cubic BaTiO3 (space group No. 221) by HSE06 -> formation enthalpy -3.22 eV per atom [measured: BaTiO3 (tetragonal, P4mm): formation enthalpy = -1641 kJ/mol]
Ag2CdSnSeS3 (space group No. 8) by HSE06 -> calculated minimum vertical gap between the valence and conduction bands 1.11 eV, calculated energy gap including spin-orbit interaction 1.10 eV